Computed values

Rh$_{3}$TaTi$_{2}$ [No. 123] / DFT-LDA / computed VBM–CBM gap 0.00 eV
AlGa$_{3}$Mg$_{2}$O$_{8}$ [No. 160], (0001) in-plane biaxial strain of -0.75% / HSE06 hybrid DFT / computed VBM–CBM gap 5.06 eV